DFT results

transition-state theory on r2SCAN+rVV10 (no better than guessing on published processes) gives the initial uptake of (1-ethyl-1,4-cyclohexadiene)(ethylbenzene)ruthenium after the inhibitor 3-hexyne (100 Pa; a full layer wherever it stays) on clean (0001) surface of ruthenium in comparison with amorphous SiO2 bearing 4.1 OH per square nanometer (precursor partial pressure 10 Pa) (remark: this method missed its lab check on sticking probabilities; first steps on ideal surfaces, not a film's selectivity; one patch of a glass that a learned potential made; the limits are for a further step that takes 1 s or no time; the reference surface relaxed to a lower form; the slab has a lower form; this approach missed its lab check on selectivity; uptake on Ru(0001) is rough; uptake on SiO2 is rough) a lower limit of log10 of the uptake rate on Ru(0001) over that on SiO2 (150 °C) of -90.1, a lower limit of log10 of the uptake rate on Ru(0001) over that on SiO2 (250 °C) of -73.5, a lower limit of log10 of the uptake rate on Ru(0001) over that on SiO2 (350 °C) of -61.6, a upper limit of log10 of the uptake rate on Ru(0001) over that on SiO2 (150 °C) of -85.8, a upper limit of log10 of the uptake rate on Ru(0001) over that on SiO2 (250 °C) of -66.3 and a upper limit of log10 of the uptake rate on Ru(0001) over that on SiO2 (350 °C) of -54.0.